Calculated properties

HSE06 ΔSCF on r2SCAN+rVV10 geometries run on bare (10-10) face of GaN, surface Ga atom (bonded to 3 N, and to C of the adsorbate; 0.1 Å above the adsorbate-free surface's top heavy atom) beside intact adsorbed Pt(MeCp)Me3, surface coverage 1.01 nm⁻² (remark: its lab check passed, but had no case like this; partly dissociated, with a bond stretched by over 18%; at best metastable, as a reacted form is lower) finished: core-level Ga 2p3/2 binding-energy shift (relative to the substrate's own line) = -0.19 eV
r2SCAN-D4/SMD//B3LYP-D4 with no outer waters run on aqueous conversion of [Sr(H3SiO4)(OH)(H2O)6] (distorted dodecahedral, singlet, ligand bound by 1 OH, protonated at O ×2 and coordinated O) to [Sr(H3SiO4)(OH)(H2O)5] (pentagonal bipyramidal, singlet, ligand bound by 1 O, protonated at O ×3), balanced by liquid water; ligand, in any protonation state: silicate (remark: not checked against measurements) finished: standard Gibbs energy change at 25 °C = 0.7 kJ/mol
DD-r2SCAN run on corundum (Al2O3), vacancy–La defect pair (V(O)–La(Al)), total magnetization (μB): 1 for q = +3, 0 for q = +2 (remark: such barriers missed their lab check, and real ones can be far lower) finished: classical capture barrier from the configuration-coordinate curves (hole capture at charge +2) = 0.02 eV, Marcus capture barrier (hole capture at charge +2) = 0.02 eV
PBEsol ΔSCF on HSE06 geometries run on all-amorphous HfO2-on-In2O3 stack, O atom (bonded to 1 H at 1.01 Å and 3 In at 2.18 to 2.28 Å; bonded to the added H; 3.8 Å into the amorphous In2O3 from the interface) at an In vacancy with added 3 H (charge 0; 3.4 Å into the amorphous In2O3 from the interface) in a stack (remark: atoms' shifts narrowly missed their lab check; one small model of the interface; includes a wider rearrangement of the stack) finished: core-level O 1s binding-energy shift (relative to the mean line inside the amorphous In2O3 without the defect) = 0.93 eV, initial-state part of the O 1s shift (relative to the mean line inside the amorphous In2O3 without the defect) = 0.31 eV, final-state (screening) part of the O 1s shift (relative to the mean line inside the amorphous In2O3 without the defect) = 0.62 eV
B3LYP-D4/C-PCM run on first transition state in the aqueous cleavage of the Si-Br bond of Si(SiH3)3-Br (a cluster model of silicon after a halogen's etch) by HF, 3 further explicit waters, etchant at 1 mol/L, associative path; at this point: Si-F forms and 2 H transfers finished: magnitude of the imaginary frequency = 183 cm-1
HSE06 on r2SCAN geometries run on Se-doped SnO2 (P42/mnm, 4.17% of Sn sites substituted, 1.1×10²¹ cm⁻³), non-SOC calculation, ordered array of neutral impurities, host at its undoped r2SCAN lattice constants (remark: not checked against measurements; the conduction band edge is ill-defined) finished: shift on doping of the lowest level into which the conduction band edge splits = -2.123 eV, spectral weight of the lowest level into which the conduction band edge splits = 23 %, shift on doping of the second-lowest level into which the conduction band edge splits = 0.461 eV, spectral weight of the second-lowest level into which the conduction band edge splits = 75 %
r2SCAN molecular dynamics run on Si0.5Ge0.5(100)-(2×1):Cl surface with one Cl bonded to each dimer atom, one impact of a neutral 35 eV Ar atom, normal incidence at 0 K, aimed 0.1 Å off the highest Si, the path missing an Cl 1.9 Å above the top by 0.64 Å and a top-level Si by 0.10 Å, z measured downward from the host's highest atom, negative above it (remark: one trajectory, not a mean) finished: kinetic energy of the projectile (at 1 fs) = 35.01 eV, kinetic energy of the projectile (at 6 fs) = 34.93 eV, kinetic energy of the projectile (at 11 fs) = 33.98 eV, kinetic energy of the projectile (at 16.2 fs) = 28.03 eV, kinetic energy of the projectile (at 22.6 fs) = 11.87 eV, kinetic energy of the projectile (at 24.4 fs) = 9.38 eV
r2SCAN ΔSCF on r2SCAN+rVV10 geometries run on hydroxylated wurtzite ZnO(0001) (5.6 bridging OH/nm²), Si atom (bonded to 3 H and Si, and to O of the surface) of intact adsorbed Si2H6, surface coverage 0.92 nm⁻² (remark: its lab check passed, but had no case like this; the slab has an unscreened polarization field; the slab's own field lowers the top's lines by roughly 0.2 eV against the substrate's; at best metastable, as a reacted form is lower; a bond of the surface opens) finished: core-level Si 2p3/2 binding energy (from the vacuum level of the adsorbate-free surface, calibrated to one measured line) = 104.19 eV
r2SCAN+rVV10 on rev-vdW-DF2 geometries run on clean platinum (111) surface, ordered monolayer of the phosphonic acid C8H19O3P (R-PO(OH)2 → RPO3H* + ½ H2, R = octyl) (remark: not checked against measurements; a small difference, which magnifies errors; at one density or more, includes a rearrangement of the surface) finished: reaction energy per added molecule (on going from 3.75 to 4.28 per nm², negative if favourable) = -1.4 eV, reaction energy per added molecule (on going from 4.28 to 5.00 per nm², negative if favourable) = -1.8 eV
r2SCAN ΔSCF run on a-In-Zn-O (cation ratio In:Zn = 1:1), O atom (neighbours In at 2.03 Å (which has 5 O), In at 2.07 Å (6 O), In at 2.14 Å (6 O); 3.11 Å from the defect) at an O vacancy with one H 4.2 Å away (charge +1; as H on metal; the missing O was bonded to 3 In and 1 Zn; the metals nearest to the vacant site are In at 2.0 Å, In at 2.3 Å, In at 2.5 Å, Zn at 2.6 Å and Zn at 2.6 Å) (remark: not checked against measurements; a learned potential made the glass; without the cell's charged background, about 0.2 eV higher per unit of positive charge) finished: core-level O 1s binding-energy shift (relative to its element's mean in the defect-free film) = -0.30 eV
r2SCAN on HSE06 geometries run on anatase TiO2 in I41/amd, Ni on Ti's site, charge +2, spin 1, about C2 symmetry, nucleus: O with 1 Ni at 1.84 Å and 2 Ti at 2.16 to 2.37 Å, with the most spin, mean of 2 alike (remark: a lower, rearranged state exists; in a test radical the isotropic part was over 25% off the all-electron value) finished: isotropic ¹⁷O hyperfine coupling a = -54.5 MHz, axial ¹⁷O hyperfine coupling b (A∥ = a + 2b) = -61.9 MHz
RPBE//rev-vdW-DF2 run on reaction Ir(CH2CHCHCH2)(Cp)* → Ir(CH2CHCHCH2)* + (Cp)* on Ir(100) (remark: no saddle was found on the path) finished: energy of the proposed path's top relative to the gas-phase reactant = 0.40 eV
r2SCAN ΔSCF on r2SCAN+rVV10 geometries run on pristine (001) facet of m-HfO2, O atom (bonded to C, and to Hf of the surface) of intact adsorbed CO, surface coverage 0.95 nm⁻² (remark: not checked against measurements; the surface is metastable, as it has a lower form; a bond of the surface opens) finished: core-level O 1s binding-energy shift (relative to O bonded to C in gaseous CO) = -4.66 eV, initial-state part of the O 1s shift (relative to O bonded to C in gaseous CO) = -1.24 eV, final-state (screening) part of the O 1s shift (relative to O bonded to C in gaseous CO) = -3.42 eV
LAK on r2SCAN geometries run on amorphous In-Ga oxide (In:Ga = 1:2), O atom (bonded to 2 In and 1 Ga; 3.12 Å from the defect) at an O vacancy (charge +2; the missing O was bonded to 2 In and 1 Ga; nearest metals Ga at 2.1 Å, In at 2.2 Å, In at 2.4 Å, Ga at 2.9 Å and Ga at 3.4 Å) (remark: such values missed their lab check; a learned potential made the glass) finished: quadrupole coupling C_Q of ¹⁷O = 3.82 MHz
RPBE on rescaled r2SCAN geometries run on MoN in Pnma, Br bound to the Mo vacancy (remark: not checked against measurements; the small cell strains the interstitial, raising its energy; the small cell strains the trapped impurity, raising its energy) finished: log10 of the vacancies per host atom needed to trap half of the Br (100 °C) = -31.7, log10 of the vacancies per host atom needed to trap half of the Br (400 °C) = -17.7, log10 of the vacancies per host atom needed to trap half of the Br (800 °C) = -11.2
r2SCAN on r2SCAN+rVV10 geometries run on amorphous Y2Si2O7, one He atom, at one cell's lowest site, centred 2.51 Å from the nearest atom of the undisturbed glass, closest contact He to O 2.54 Å (remark: not checked against measurements; a learned potential made the glass) finished: solution energy (from the free gas, negative if bound) = 0.09 eV